According to PBEsol, Al4Se4TeS in Pmm2 (+3% biaxial strain in the (100) plane, other dimensions held) has an average electron effective mass of 0.23 m0.